r2SCAN+rVV10 run on bare Pt(111), reaction WF5* → WF4* + F* (further dissociation; following WF6 → WF5* + F*; the grafted W is bonded to one Pt of the surface), 1.07 nm² cell (remark: its electronic state is in doubt) finished: transition-state interatomic distance of the W–F bond broken in the reaction = 2.74 angstrom, ν_i(TS), lower bound = 103 1/cm